{"formula": "Ti2PbSrO6", "sg": "I-42m, no. 121", "xc": "SevenNet-0 (machine-learned potential)", "remark": "doubtful: the cell and its end members may not have kept one structure", "ΔE_mix vs. I4/mcm SrTiO3 and I4/mcm PbTiO3 [meV atom⁻¹]": 0.311}